RbCr2PaO8 (C2/m) by DFT (r2SCAN) → Pa 5f electron count per atom (filled states) 1.5, protactinium 5f band centre (filled states only, valence band top at zero) -4.09 eV, O 2p electron count per atom (filled states) 4.7, oxygen 2p band centre (filled states only, valence band top at zero) -4.27 eV